Computed values

We ran r2SCAN+rVV10 on the reaction ZrI* + 3 F* → Zr vacancy + ZrF3I(g) at a top Zr atom (originally bonded to 6 F; already out on the surface, 6.4 Å from its lattice site) on fluorinated monoclinic ZrO2(-111) surface at a F coverage of 18.0 nm⁻² (in a rebuilt form of the surface, 1.33 nm² cell) (remark: not checked against measurements; the surface has many rebuilt forms, and lower ones may exist; the surface is metastable, as it has a lower form) and found that its energy to desorb the etch product is 2.50 eV.

We ran RPBE//r2SCAN+rVV10 on the reaction Al(THF)* + 3 F* → Al vacancy + AlF3(THF)(g) at a top Al atom (originally bonded to 6 F) on α-AlF3(01-12), six-coordinated site (1.92 nm² cell) (remark: not checked against measurements; a state may be metastable) and found that its energy to desorb the etch product is 2.66 eV.

We ran rev-vdW-DF2//r2SCAN+rVV10 on the reaction Ga(NH2)2* + F* → Ga vacancy + GaF(NH2)2(g) at a top Ga atom (originally bonded to 5 F) on GaF3(01-12) at its fivefold site (2.01 nm² cell) (remark: not checked against measurements; a state may be metastable) and found that its energy to desorb the etch product is 4.83 eV.

We ran RPBE//r2SCAN+rVV10 on the reaction Hf(CO)2* + 4 F* → Hf vacancy + HfF4(CO)2(g) at a top Hf atom (originally bonded to 6 F) on amorphous HfOF2 (1.39 nm² cell) (remark: not checked against measurements; a state may be metastable; one site of one small amorphous model) and found that its energy to desorb the etch product is 0.21 eV.

We ran r2SCAN+rVV10 on the reaction Al(acnac)2* + F* → Al vacancy + AlF(acnac)2(g) (acnac = 4-iminopent-2-en-2-olate) at a top Al atom (originally bonded to 3 F and 3 O) on surface-fluorinated α-Al2O3(0001), 10.2 F nm⁻² (in a rebuilt form of the surface, 1.37 nm² cell) (remark: not checked against measurements; the surface has many rebuilt forms, and lower ones may exist) and found that its energy to desorb the etch product is 6.24 eV.

We ran RPBE//r2SCAN+rVV10 on the reaction Zr(hfac)3* + F* → Zr vacancy + ZrF(hfac)3(g) at a top Zr atom (originally bonded to 6 F) on amorphous-state ZrF4 (1.39 nm² cell) (remark: not checked against measurements; a state may be metastable; crowded by its periodic images; one site of one small amorphous model) and found that its energy to desorb the etch product is -2.71 eV.